crystal & space group & theory & result \\
\hline
orthorhombic C$_8$H$_8$O$_4$W & Aea2, orthorhombic & r2SCAN+rVV10 & W 5d orbital occupancy per atom 4.9; band center ε_5d − E$_{VBM}$ of occupied W states -1.83 eV; H 1s orbital occupancy per atom 0.7; band center ε_1s − E$_{VBM}$ of occupied H states -5.70 eV; C 2p orbital occupancy per atom 2.7; band center ε_2p − E$_{VBM}$ of occupied C states -4.80 eV \\
Na4Zr2TiO4(CO3)4 & C2/c & r2SCAN & Zr 4d orbital occupancy per atom 1.7; band center ε_4d − E$_{VBM}$ of occupied Zr states -3.16 eV; Ti 3d orbital occupancy per atom 1.9; band center ε_3d − E$_{VBM}$ of occupied Ti states -2.83 eV; C 2p orbital occupancy per atom 1.4; band center ε_2p − E$_{VBM}$ of occupied C states -5.84 eV \\
InSc$_2$C MAX phase & - & r2SCAN & Sc 3d orbital occupancy per atom 1.7; In 5s orbital occupancy per atom 1.3; In 5s-band center vs. E$_F$ (occupied states) -4.85 eV; In 5p orbital occupancy per atom 2.3; In 5p-band center vs. E$_F$ (occupied states) -1.86 eV; C 2p orbital occupancy per atom 3.5 \\
orthorhombic Zn$_4$Mg$_4$La$_3$ & Immm, orthorhombic & r2SCAN & La 5d orbital occupancy per atom 2.9; La 5d-band center vs. E$_F$ (occupied states) -1.41 eV; La 4f orbital occupancy per atom 0.1; La 4f-band center vs. E$_F$ (occupied states) -0.87 eV; Zn 3d orbital occupancy per atom 10; Zn 3d-band center vs. E$_F$ (occupied states) -7.20 eV \\
tetragonal AgRhSr$_2$C & P4/mmm, tetragonal & r2SCAN & Rh 4d orbital occupancy per atom 8.3; Rh 4d-band center vs. E$_F$ (occupied states) -2.44 eV; Ag 4d orbital occupancy per atom 9.9; Ag 4d-band center vs. E$_F$ (occupied states) -4.79 eV; C 2p orbital occupancy per atom 3.5; C 2p-band center vs. E$_F$ (occupied states) -2.71 eV \\
Cs$_3$Eu(AsO$_4$)$_2$ & P2$_1$/m, #11 & r2SCAN & As 4s orbital occupancy per atom 0.5; band center ε_4s − E$_{VBM}$ of occupied As states -7.95 eV; As 4p orbital occupancy per atom 1.2; band center ε_4p − E$_{VBM}$ of occupied As states -4.27 eV; O 2p orbital occupancy per atom 5.0; band center ε_2p − E$_{VBM}$ of occupied O states -1.94 eV \\
rhombohedral RhThH$_6$ & R-3m, rhombohedral & r2SCAN & Th 6d orbital occupancy per atom 2.3; Th 6d-band center vs. E$_F$ (occupied states) -5.41 eV; Th 5f orbital occupancy per atom 0.6; Th 5f-band center vs. E$_F$ (occupied states) -3.36 eV; Rh 4d orbital occupancy per atom 8.2; Rh 4d-band center vs. E$_F$ (occupied states) -4.64 eV \\
rhombohedral GaZn$_{16}$Y$_2$ & R3m, rhombohedral & r2SCAN & Ga 4p orbital occupancy per atom 3.5; Ga 4p-band center vs. E$_F$ (occupied states) -3.72 eV \\
tetragonal MoZrScO$_6$ & P4$_2$nm, tetragonal & r2SCAN+U & Sc 3d orbital occupancy per atom 1.1; band center ε_3d − E$_{VBM}$ of occupied Sc states -3.74 eV; Zr 4d orbital occupancy per atom 1.7; band center ε_4d − E$_{VBM}$ of occupied Zr states -4.19 eV; Mo 4d orbital occupancy per atom 3.4; band center ε_4d − E$_{VBM}$ of occupied Mo states -4.40 eV \\
triclinic C$_{11}$H$_{14}$BrNO$_3$S & P-1, triclinic & r2SCAN+rVV10 & N 2p orbital occupancy per atom 4.1; band center ε_2p − E$_{VBM}$ of occupied N states -5.45 eV; S 3p orbital occupancy per atom 1.6; band center ε_3p − E$_{VBM}$ of occupied S states -7.34 eV; Br 4p orbital occupancy per atom 5.0; band center ε_4p − E$_{VBM}$ of occupied Br states -1.88 eV \\
triclinic C$_{12}$H$_{21}$ClO$_3$Sn$_2$ & P-1, triclinic & r2SCAN+rVV10 & C 2p orbital occupancy per atom 3.0; band center ε_2p − E$_{VBM}$ of occupied C states -3.84 eV; O 2p orbital occupancy per atom 4.8; band center ε_2p − E$_{VBM}$ of occupied O states -3.02 eV; Cl 3p orbital occupancy per atom 5.5; band center ε_3p − E$_{VBM}$ of occupied Cl states -1.34 eV \\
triclinic C$_{12}$H$_{14}$N$_4$NiO$_6$ & P-1, triclinic & r2SCAN+rVV10 & Ni 3d orbital occupancy per atom 8.2; band center ε_3d − E$_{VBM}$ of occupied Ni states -1.46 eV; C 2p orbital occupancy per atom 2.5; band center ε_2p − E$_{VBM}$ of occupied C states -5.81 eV; O 2p orbital occupancy per atom 4.8; band center ε_2p − E$_{VBM}$ of occupied O states -4.18 eV \\
monoclinic C$_6$H$_8$N$_2$O$_4$ & P2$_1$/c, monoclinic & r2SCAN+rVV10 & C 2p orbital occupancy per atom 2.8; band center ε_2p − E$_{VBM}$ of occupied C states -4.41 eV; H 1s orbital occupancy per atom 0.6; band center ε_1s − E$_{VBM}$ of occupied H states -4.54 eV; O 2p orbital occupancy per atom 4.4; band center ε_2p − E$_{VBM}$ of occupied O states -3.13 eV \\
monoclinic C$_5$H$_4$O$_3$ & P2$_1$/c, monoclinic & r2SCAN+rVV10 & C 2p orbital occupancy per atom 2.6; band center ε_2p − E$_{VBM}$ of occupied C states -5.02 eV; H 1s orbital occupancy per atom 0.6; band center ε_1s − E$_{VBM}$ of occupied H states -6.81 eV; O 2p orbital occupancy per atom 4.5; band center ε_2p − E$_{VBM}$ of occupied O states -4.51 eV \\
tetragonal V$_2$PaYO$_8$ & I-4m2, tetragonal & r2SCAN & Y 4d orbital occupancy per atom 1.1; band center ε_4d − E$_{VBM}$ of occupied Y states -5.92 eV; Pa 6d orbital occupancy per atom 1.5; band center ε_6d − E$_{VBM}$ of occupied Pa states -6.15 eV; Pa 5f orbital occupancy per atom 1.5; band center ε_5f − E$_{VBM}$ of occupied Pa states -4.38 eV \\
hexagonal Al$_3$CoY$_2$ & P6$_3$/mmc, hexagonal & r2SCAN & Y 4d orbital occupancy per atom 2.2; Y 4d-band center vs. E$_F$ (occupied states) -2.00 eV; Co 3d orbital occupancy per atom 7.8; Co 3d-band center vs. E$_F$ (occupied states) -1.81 eV; Al 3p orbital occupancy per atom 2.4; Al 3p-band center vs. E$_F$ (occupied states) -2.83 eV \\
orthorhombic SnCu$_2$La & Pmmn, orthorhombic & r2SCAN & Sn 5s orbital occupancy per atom 1.4; Sn 5s-band center vs. E$_F$ (occupied states) -7.98 eV; Sn 5p orbital occupancy per atom 3.2; Sn 5p-band center vs. E$_F$ (occupied states) -2.88 eV \\
orthorhombic SnIn$_2$PtIr$_2$Y$_3$ & Amm2, orthorhombic & r2SCAN & In 5s orbital occupancy per atom 1.1; In 5s-band center vs. E$_F$ (occupied states) -6.08 eV; In 5p orbital occupancy per atom 2.2; In 5p-band center vs. E$_F$ (occupied states) -2.85 eV; Sn 5s orbital occupancy per atom 1.3; Sn 5s-band center vs. E$_F$ (occupied states) -8.06 eV \\
tetragonal SnHfO$_4$ & I4$_1$/a, tetragonal & r2SCAN & O 2p orbital occupancy per atom 5.0; band center ε_2p − E$_{VBM}$ of occupied O states -2.16 eV \\
orthorhombic InAgTeSe & I2$_1$2$_1$2$_1$, orthorhombic & r2SCAN+rVV10 & Ag 4d orbital occupancy per atom 9.9; band center ε_4d − E$_{VBM}$ of occupied Ag states -3.54 eV; In 5s orbital occupancy per atom 1.1; band center ε_5s − E$_{VBM}$ of occupied In states -6.18 eV; In 5p orbital occupancy per atom 1.6; Te 5s orbital occupancy per atom 1.7 \\
Ca2LaRuO6 & P-1 & r2SCAN & O 2p orbital occupancy per atom 5.0; band center ε_2p − E$_{VBM}$ of occupied O states -2.53 eV \\
tetragonal AlGaPt$_2$Fe$_2$Ti$_2$ & P-4m2, tetragonal & r2SCAN & Ti 3d orbital occupancy per atom 2.9; Ti 3d-band center vs. E$_F$ (occupied states) -2.46 eV; Fe 3d orbital occupancy per atom 6.9; Fe 3d-band center vs. E$_F$ (occupied states) -1.71 eV; Pt 5d orbital occupancy per atom 8.9; Pt 5d-band center vs. E$_F$ (occupied states) -4.58 eV \\
tetragonal Sn$_2$RhMgSr & P4/nmm, tetragonal & r2SCAN & Rh 4d orbital occupancy per atom 8.6; Rh 4d-band center vs. E$_F$ (occupied states) -2.28 eV; Sn 5s orbital occupancy per atom 1.6; Sn 5s-band center vs. E$_F$ (occupied states) -7.46 eV; Sn 5p orbital occupancy per atom 3.3; Sn 5p-band center vs. E$_F$ (occupied states) -2.35 eV \\
BaZn4Ga2 & Cmmm & r2SCAN & Ga 4p orbital occupancy per atom 3.2; Ga 4p-band center vs. E$_F$ (occupied states) -2.69 eV \\